Task: estimate the r2SCAN+rVV10 result for cubic SiC2N4(110) grown on tetragonal CuGaSe2(110).
Answer: work of separation (WoS) 0.377 J/m², shortest interfacial contact distance 1.86 Å and interface dipole -0.566 eV

Task: estimate the r2SCAN+rVV10 result for hexagonal WC(10-10) grown on tetragonal MnPt(001).
Answer: work of separation (WoS) 4.76 J/m², shortest interfacial contact distance 2.07 Å and contact potential difference Φ(WC) − Φ(MnPt) 1.08 eV